Computed values

PBEsol run on Si: the Si(001) surface with 2 N, 1 O and 1 H added, and 1 Si removed, structure 236af5 finished: energy change from the start = 0.08 eV